We ran r2SCAN on V8CrMo3 [No. 12] ((100) plane strained biaxially by +1.5%, remaining dimensions unchanged) and found that its density of states within about 0.4 eV of the Fermi level is 1.188 states/eV per atom, its energy relative to the unstrained cell is 9.314 meV/atom and its mean in-plane stress, positive in tension is 6.852 GPa.
We ran PBEsol on NiSn4 [No. 152] and found that its density of states within about 0.4 eV of the Fermi level is 0.445 states/eV per atom, its shear modulus (Hill average) is 25.94 GPa, its Young's modulus (Hill average) is 69.46 GPa, its elastic constant C11 is 103.2 GPa, its elastic constant C12 is 58.05 GPa and its elastic constant C13 is 51.18 GPa.
We ran HISS on V6Cr5Al [No. 71] and found that its density of states within about 0.4 eV of the Fermi level is 0.632 states/eV per atom.
When ZrNbGaC [No. 156] (P3m1 ordering, 33% unlike pairs) is calculated with SG4, the density of states within about 0.4 eV of the Fermi level is 0.358 states/eV per atom.
We ran r2SCAN on RuInSe4 [No. 14] and found that its density of states within about 0.4 eV of the Fermi level is 0.396 states/eV per atom.
We ran SOGGA on NbGe2 [No. 62] and found that its density of states within about 0.4 eV of the Fermi level is 0.560 states/eV per atom.
We ran SG4 on Fe3In2Si4 [No. 63] and found that its density of states within about 0.4 eV of the Fermi level is 0.443 states/eV per atom.
We ran OFR2 on LaIrSi [No. 198] and found that its density of states within about 0.4 eV of the Fermi level is 0.390 states/eV per atom.
We ran r2SCAN on cubic Fe3O4 (+1.5% shear, axes [110] and [001]) (remark: doubtful: the cells may be in different spin or electronic states, so their differences needn't come from the stated change) and found that its density of states within about 0.4 eV of the Fermi level is 0.389 states/eV per atom, its spin polarisation near the Fermi level is -72.70 % and its energy relative to the unstrained cell is -2.281 meV/atom.
When Mn2Zn5Ga [No. 55] is calculated with HSE06, the density of states within about 0.4 eV of the Fermi level is 0.348 states/eV per atom, the spin polarisation near the Fermi level is -28.76 % and the largest spin moment on one atom is 4.141 μB.
We ran r2SCAN on CoNiCu3 [Cm] and found that its density of states within about 0.4 eV of the Fermi level is 0.574 states/eV per atom, its spin polarisation near the Fermi level is -49.29 %, its largest spin moment on one atom is 1.992 μB and its energy relative to the I4mm order is -0.675 meV/atom.
When Pt3Ni5 [No. 160] (spin-polarized, FM) is calculated with r2SCAN, the density of states within about 0.4 eV of the Fermi level is 0.917 states/eV per atom, the spin polarisation near the Fermi level is -62.55 % and the largest spin moment on one atom is 1.044 μB.
When Ir2RhTe8 [No. 2] is calculated with vdW-DF2, the density of states within about 0.4 eV of the Fermi level is 0.407 states/eV per atom.
We ran vdW-DF2 on Ta2Ni3PdAu2 [No. 21] and found that its density of states within about 0.4 eV of the Fermi level is 0.751 states/eV per atom.
We ran LDA on FeRh2In [No. 225] and found that its density of states within about 0.4 eV of the Fermi level is 1.071 states/eV per atom, its spin polarisation near the Fermi level is -76.44 %, its largest spin moment on one atom is 3.081 μB, its magnetocrystalline anisotropy (positive for an easy axis) is 0.000 meV/atom, its magnetocrystalline anisotropy per volume (positive for an easy axis) is 0.000 MJ/m³ and its orbital moment of the most magnetic element is 0.130 μB.
When Sc3As2Se [No. 194] is calculated with r2SCAN, the density of states within about 0.4 eV of the Fermi level is 0.315 states/eV per atom.
When Sc8Pt4Cu2ZnCd [P2/m] (-2.4% biaxial strain in the (001) plane) is calculated with PBEsol, the density of states within about 0.4 eV of the Fermi level is 0.659 states/eV per atom, the energy relative to the unstrained cell is 12.09 meV/atom and the mean in-plane stress, positive in tension is -4.728 GPa.
When Ir3Fe3Pd [No. 63] (at a pressure of 3 GPa) is calculated with r2SCAN, the density of states within about 0.4 eV of the Fermi level is 0.863 states/eV per atom and the largest spin moment on one atom is 3.147 μB.
When Ti4S5Te3 [No. 156] is calculated with r2SCAN+D3(BJ), the density of states within about 0.4 eV of the Fermi level is 0.454 states/eV per atom.
We ran PBEsol on HfZrTaO6 [No. 63] and found that its density of states within about 0.4 eV of the Fermi level is 0.545 states/eV per atom and its energy relative to the I4mm order is 9.195 meV/atom.
We ran HSE06 on C12H8Br2AuN4 [P-1] (remark: doubtful: the average over energy may be far from the value at the Fermi level itself, and can even change the other way) and found that its density of states within about 0.4 eV of the Fermi level is 0.104 states/eV per atom.
We ran PBEsol on Mg2Ga [P-62c] and found that its density of states within about 0.4 eV of the Fermi level is 0.355 states/eV per atom.
When NbW2MoS8 [No. 156] ([1-100] axis strained uniaxially by -2.4%) is calculated with rVV10, the density of states within about 0.4 eV of the Fermi level is 0.209 states/eV per atom, the energy relative to the unstrained cell is 6.485 meV/atom and the uniaxial stress, positive in tension is -4.661 GPa.
We ran r2SCAN on Hg2SnSTeSe [No. 63] and found that its density of states within about 0.4 eV of the Fermi level is 0.321 states/eV per atom.
We ran AM05 on CoPd2RuGe8 [No. 5] and found that its density of states within about 0.4 eV of the Fermi level is 0.359 states/eV per atom.
When FeCoPt4 [No. 11] is calculated with BEEF-vdW, the density of states within about 0.4 eV of the Fermi level is 1.028 states/eV per atom, the spin polarisation near the Fermi level is -35.54 % and the largest spin moment on one atom is 3.077 μB.
When Fe2S3N [No. 12] (C2/m ordering, 0% unlike pairs) is calculated with BEEF-vdW, the density of states within about 0.4 eV of the Fermi level is 0.460 states/eV per atom, the spin polarisation near the Fermi level is -57.33 % and the largest spin moment on one atom is 1.451 μB.
We ran PBEsol on Mo5Ni6Al [No. 71] (in the Fe5Ni6Al lattice) and found that its density of states within about 0.4 eV of the Fermi level is 0.804 states/eV per atom.
When Ba3Sr2CaPd3Ag3 [No. 5] ((100) biaxial strain, ε = -1%) is calculated with r2SCAN, the density of states within about 0.4 eV of the Fermi level is 0.484 states/eV per atom, the energy relative to the unstrained cell is 1.218 meV/atom and the mean in-plane stress, positive in tension is -0.649 GPa.
We ran r2SCAN on Nb2CoIrNi8 [No. 115] ([100] axis strained uniaxially by -1.6%) and found that its density of states within about 0.4 eV of the Fermi level is 0.740 states/eV per atom, its spin polarisation near the Fermi level is -22.56 % and its largest spin moment on one atom is 1.814 μB.
When HfNb6C2N5 [No. 44] is calculated with PBEsol, the density of states within about 0.4 eV of the Fermi level is 0.415 states/eV per atom.
We ran r2SCAN on MoCo2Al [Fm-3m] (spins up-up-down-down) and found that its density of states within about 0.4 eV of the Fermi level is 0.583 states/eV per atom, its largest spin moment on one atom is 1.496 μB and its energy relative to the parallel start is 99.56 meV per Co atom.